Mg2Hf3N5 (No. 166) by r2SCAN -> V/N 11.2 Å^3/atom
HoYRu2B4 (No. 26) by r2SCAN -> V/N 12.3 Å^3/atom